DFT results

When a Ge vacancy near the interface of pseudomorphic Si on Si0.75Ge0.25(001) (7.5 Å into Si0.75Ge0.25 from interface 1, 2 Ge/2 Si-bonded site, E_F at VBM(Si0.75Ge0.25), Ge reservoir) is calculated with r²SCAN (remark: one site in one model; a nearby site is lower; a lower state of another sort isn't counted; not checked against measurements), the E_f (q = -2) is 4.24 eV. When a surface Ga atom (bonded to 3 N, and to N of the adsorbate; level with the adsorbate-free surface's top heavy atom; Ga-N 1.86 to 1.96 Å, Ga-adsorbate N 2.01 Å) beside intact adsorbed Sn(NMe2)4 on bare GaN(10-10) (coverage 1.01 per nm²) is calculated with r2SCAN ΔSCF on r2SCAN+rVV10 geometries (remark: its lab check passed, but had no case like this), the ΔBE(Ga 2p3/2) vs. the substrate peak is -0.01 eV, the initial-state part of BE(Ga 2p3/2) − BE(substrate Ga 2p3/2) is -0.09 eV and the Ga 2p3/2 final-state shift vs. the substrate line is 0.08 eV.